DFT results

Q: What does DFT (r2SCAN) give for a Zn atom (bonded to 5 O at 1.94 to 2.37 Å) in a-InGaZnO4 obtained at a quenching rate of 270 K ps⁻¹ (pristine, quenched model 4) (remark: such values missed their lab check; a learned potential made the glass)?
A: The ⁶⁷Zn quadrupole coupling constant (C_Q) is 34.1 MHz and the electric-field-gradient (EFG) asymmetry η is 0.17.